{"compound": "SrAs2Sc2O7", "space_group": "R32", "method": "GGA-PBEsol", "wavenumber of the lowest-lying optical phonon at the Brillouin zone centre (negative if imaginary) [cm-1]": 41.40, "ε_∞ (isotropic average)": 3.330, "n_∞ (orientational average)": 1.825, "signed birefringence (n_ε − n_ω)": -0.094}
{"compound": "Mg₄SSe₃", "space_group": "Pm3̄m", "system": "at 12 GPa", "method": "GGA-PBEsol", "wavenumber of the lowest-lying optical phonon at the Brillouin zone centre (negative if imaginary) [cm-1]": 75.05, "direction-averaged lattice contribution to the thermal conductivity at 300 K [W/mK]": 24.67, "isotopically pure lattice thermal conductivity κ_pure at 300 K, averaged over x, y and z [W/mK]": 26.09}
{"compound": "Ti₆Nb₂VZn₃ intermetallic", "space_group": "Cmmm", "system": "+1.2% biaxial strain in the (001) plane", "method": "r²SCAN", "wavenumber of the lowest-lying optical phonon at the Brillouin zone centre (negative if imaginary) [cm-1]": 39.07}
{"compound": "cubic BaZrO₃", "space_group": "Pm3̄m", "system": "+3% shear strain between [110] and [001]", "expt.": "unstrained BaZrO3 (Pm-3m): electronic permittivity = 4", "method": "r²SCAN", "wavenumber of the lowest-lying optical phonon at the Brillouin zone centre (negative if imaginary) [cm-1]": 91.94, "ε_∞ (isotropic average)": 4.487, "n_∞ (orientational average)": 2.118}